DFT results

According to PBEsol, Co2CuIn2 [I4/mmm] (-1.2% uniaxial deformation along [100]) has a density of states within about 0.2 eV of the Fermi level of 0.860 states/eV per atom, a spin polarisation near the Fermi level of -62.60 %, a largest spin moment on one atom of 1.492 μB, an energy relative to the unstrained cell of 0.248 meV/atom and a uniaxial stress, positive in tension of -0.499 GPa. According to B3LYP, In3NP2 [P3m1] (remark: doubtful: the run may have ended in a false, metastable or unconverged electronic or spin state) has a calculated band gap of 0.0 eV.